Zr substituting for Ta ($\mathrm{Zr_{Ta}}$) in KTaO$_{3}$ (C2/m) (1 in every 6 substituted) was studied in DFT-PBEsol, where its substitution energy E$_{sub}$ equals 1.21 eV.
Al substituting for Si ($\mathrm{Al_{Si}}$) in BaCuSi$_{2}$P$_{3}$ (P2$_{1}$/m) (1 in every 8 substituted) was studied in PET-OMAD-S (machine-learned potential), where its substitution energy E$_{sub}$ equals -0.02 eV.
Sn substituting for Mg ($\mathrm{Sn_{Mg}}$) in post-perovskite MgGeO$_{3}$ (Cmcm) (1 in every 6 substituted) was studied in BLYP (remark: doubtful: it includes the strain energy of another functional's geometry), where its substitution energy E$_{sub}$ equals 5.18 eV.
Within DFT-r2SCAN, Sb substituting for As (next to 1 As) in InAlAs2 (Amm2) (1 in 18) (remark: doubtful: it includes the strain energy of another functional's geometry) is found to have a substitution energy E$_{sub}$ of 0.03 eV.
Within HSE06+D3(BJ), P substituting for S (site 1 of 2) in SnPt3S4Se4 (P-3m1) (1 in 16) (remark: doubtful: it includes the strain energy of another functional's geometry) is found to have a substitution energy E$_{sub}$ of 0.38 eV.
Within DFT-PBEsol, In substituting for Sn ($\mathrm{In_{Sn}}$) (site 2 of 4) in Sn$_{2}$Si$_{2}$Ge$_{3}$ (Cm) (1 in every 12 substituted) is found to have a substitution energy E$_{sub}$ of 0.31 eV.
Within DFT-HSE06, Ta substituting for Hf ($\mathrm{Ta_{Hf}}$) in HfFe$_{4}$Pt (F$\bar{4}$3m) (1 in every 4 substituted) (remark: doubtful: it includes the strain energy of another functional's geometry) is found to have a substitution energy E$_{sub}$ of 0.77 eV.
Sn substituting for Mo ($\mathrm{Sn_{Mo}}$) in HfZrMoN$_{3}$ (P6$_{3}$mc) (1 in every 8 substituted) was studied in r²SCAN+SOC (remark: doubtful: it includes the strain energy of another functional's geometry), where its substitution energy E$_{sub}$ equals 2.91 eV.